BaGaSr [C2/m]
functional: r2SCAN
avg. Bader charge (Ba): 0.86 e
avg. Bader charge (Sr): 1.02 e
avg. Bader charge (Ga): -1.88 e